* otherwise clean AlAs(110), reaction AsH2* → AsH* + H* (decomposition of an adsorbed fragment; the group's H moves to a surface As atom that is three or more bonds from its site) at two bonded surface atoms (Al-AsH2 and As-H), 1.36 nm² cell: r2SCAN+rVV10 product-state bond length of the newly formed H–As bond 1.52 Å